The band of the wag of NH2 bonded to Al (3 modes per cell) at the reacting site after the step N-H* + MoO2Cl2 → N-MoO2Cl* + HCl on NH₂/H-terminated AlN(101̄0) (one NH₂ on each surface Al, one H on each surface N) (A_cell = 0.9 nm²) was studied in GGA-PBEsol (remark: not checked against measurements; the product may have lower forms; less sure, as it couples to atoms that were held; rough, from few k-points), where its IR intensity per cell summed over both in-plane directions equals 540 km/mol.

Within r²SCAN+rVV10, the band of the bend of OH bonded to two Al (mixed with the bend of OH bonded to two Al and Hf; the 3rd highest in wavenumber of 4 such; 5 modes per cell) at the reacting site after the step O-H* + O-HfCl3* → (O)2HfCl2* + HCl (earlier: HfCl4 binds at O-H and loses Cl as HCl) on hydroxylated α-Al₂O₃(0001) with a bridging OH density of 15.3 nm⁻² (A_cell = 1.4 nm²) (remark: not checked against measurements; the product may have lower forms; less sure, as it couples to atoms that were held) is found to have an infrared intensity I⊥ (per cell, field perpendicular to the surface plane) of 44 km/mol.

The band of the Ge-H stretch of GeH3 bonded to Si (mixed with the Si-H stretch of SiH bonded to three Si; one mode per cell) at the reacting site before the step GeH3* → GeH* + H2(g) (at two bonded surface atoms (Si-GeH3 and Si-H)) on otherwise H-covered Si(110) (1.3 nm² cell) was studied in rev-vdW-DF2 (remark: not checked against measurements), where its infrared intensity I⊥ (per cell, field perpendicular to the surface plane) equals 7.8 km/mol.

Within rev-vdW-DF2, the band of the Si-O stretch of OH bonded to Si (mixed with the motion of the slab's own bonds; the higher in wavenumber of 2 such; one mode per cell) at the reacting site before the step O-Hf(C5H5)(NMe2)2* → O-HfH(C5H5)(NMe2)* + MeN=CH2 (earlier: HfCp(NMe2)3 binds at O-H and loses NMe2 as HNMe2) on α-cristobalite SiO₂(101) surface with 4.9 single silanol groups per nm² (A_cell = 1.6 nm²) (remark: not checked against measurements) is found to have an infrared intensity I⊥ (per cell, field perpendicular to the surface plane) of 57 km/mol.

The band of the O-H stretch of OH bonded to two Hf (the higher in wavenumber of 2 such; one mode per cell) at the reacting site after the step O-HfCl3* + H2O → O-HfCl2(OH)* + HCl (earlier: HfCl4 binds at O-H and loses Cl as HCl) on hydroxylated (1̄11) surface of monoclinic HfO₂ with 2.3 terminal OH/nm² and 2.3 bridging OH/nm² (A_cell = 1.3 nm²) was studied in GGA-PBEsol (remark: not checked against measurements; the product may have lower forms), where its infrared intensity I⊥ (per cell, field perpendicular to the surface plane) equals 0.0 km/mol.

Within r²SCAN+rVV10, the band of the Mo-C stretch of C bonded to Mo and O (the lower in wavenumber of 2 such; one mode per cell) at the reacting site after the step Mo(CO)6 → Mo(CO)5* + CO on (0001) surface of β-Si₃N₄ bearing 6.0 NH₂ and 6.0 NH per square nanometer (A_cell = 1.5 nm²) (remark: not checked against measurements; the product may have lower forms) is found to have an infrared intensity I⊥ (per cell, field perpendicular to the surface plane) of 0.7 km/mol.

Within rev-vdW-DF2, the band of the Ge-F stretch of F bonded to Ge (6 modes per cell) on fluorinated rutile GeO2(110), with 5.6 terminal F and 5.6 bridging F per nm² (1.1 nm² cell) (remark: not checked against measurements) is found to have an infrared intensity I⊥ (per cell, field perpendicular to the surface plane) of 180 km/mol.

Within rev-vdW-DF2, the band of the symmetric Ru-O stretch of O bonded to three Ru (one mode per cell) at the reacting site after the step MoO2Cl2 → MoOCl2* + O* on clean Ru(0001) surface (A_cell = 1.0 nm²) (remark: not checked against measurements; the product may have lower forms) is found to have an infrared intensity I⊥ (per cell, field perpendicular to the surface plane) of 1.8 km/mol.

The band of the rock of OH2 bonded to Zr (mixed with the wag of OH2 bonded to Zr; bend of OH bonded to two Zr; one mode per cell) on hydroxylated m-ZrO₂(1̄11) with 2.3 terminal OH, 2.3 bridging OH and 2.3 adsorbed H₂O per nm² (A_cell = 1.3 nm²) was studied in GGA-PBEsol (remark: not checked against measurements), where its infrared intensity I⊥ (per cell, field perpendicular to the surface plane) equals 120 km/mol.

Within r²SCAN+rVV10, the band of the Ge-H stretch of GeH bonded to three Ge (3 modes per cell) at the reacting site after the step Si2H6(g) → Si2H5* + H* (at two bonded surface atoms (bare Ge and bare Ge)) on otherwise H-covered Ge(110) (1.4 nm² cell) (remark: not checked against measurements; this method's intensities are noisy on Si and Ge, and weak ones by twofold or more; the product may have lower forms) is found to have an infrared intensity I⊥ (per cell, field perpendicular to the surface plane) of 45 km/mol.

Within GGA-PBEsol, the band of the O-H stretch of OH bonded to three Mg (12 modes per cell) on hydroxylated MgO(111), with 13.1 bridging OH per nm² (A_cell = 0.9 nm²) (remark: not checked against measurements) is found to have an infrared intensity I⊥ (per cell, field perpendicular to the surface plane) of 27 km/mol.

The band of the bend of SiH bonded to three C (6 modes per cell) at the reacting site after the step Si-H* + SiMe3(NMe2) → Si-SiMe3* + HNMe2 on H-passivated 4H-SiC(0001) with one H per top-layer Si atom (A_cell = 1.0 nm²) was studied in GGA-PBEsol (remark: not checked against measurements; the product may have lower forms; less sure, as it couples to atoms that were held), where its infrared intensity I⊥ (per cell, field perpendicular to the surface plane) equals 0.0 km/mol.